C6H2Br4 in P21/c by PET-MAD-S 1.6+D3(BJ) (machine-learned potential) → heat of formation -0.01 eV per atom
Au₅Mg₂P₂ in P4/mmm, tetragonal by DFT (PBEsol) → heat of formation -0.19 eV per atom
BaGeHgSr in P-43m, cubic by DFT (PBEsol) → heat of formation -0.53 eV per atom
NTe in Cmcm, orthorhombic, initialized in the P21/c phase by rev-vdW-DF2 (remark: doubtful: two programs disagree under rev-vdW-DF2) → heat of formation 0.81 eV per atom
AgCu₂Ni₃ in P3m1, trigonal by mBEEF (remark: doubtful: it includes the strain energy of another functional's geometry) → heat of formation 0.15 eV per atom
Nb₃Ru in Pm-3n, cubic by HSE06 hybrid DFT (remark: doubtful: it includes the strain energy of another functional's geometry) → heat of formation -0.30 eV per atom
InN₄Sr₈ in R-3m, rhombohedral by PET-OMAD-S (machine-learned potential) → heat of formation -0.56 eV per atom
Au₃Nb₄ in P6/mmm, hexagonal by PET-OMat-S (machine-learned potential) → heat of formation 0.05 eV per atom
AsS₂Sc in C2/c, monoclinic by r2SCAN meta-GGA → heat of formation -1.14 eV per atom
Cu₃Fe₆Mn₂Pd in P4/mmm, tetragonal by DFT (PBEsol) (remark: doubtful) → heat of formation 0.11 eV per atom
V2CAs2 in R-3m by N12 (remark: doubtful: it includes the strain energy of another functional's geometry) → heat of formation -0.47 eV per atom
C₂N₂RuW₃ in P3m1, trigonal by PET-OMat-S (machine-learned potential) → heat of formation 0.01 eV per atom
Ta3Pd2 in I4/mmm by WC (remark: doubtful: it includes the strain energy of another functional's geometry) → heat of formation -0.31 eV per atom
AlB2-type B₂Mg by DFT (PBEsol) → heat of formation -0.14 eV per atom; vs measured: formation enthalpy -13.3 kcal/mol (298 K)
AlBiInP in P3m1, trigonal by r2SCAN meta-GGA → heat of formation -0.20 eV per atom
BaO₈P₂Si in C2/m, monoclinic by BEEF-vdW (remark: doubtful: it includes the strain energy of another functional's geometry) → heat of formation -2.63 eV per atom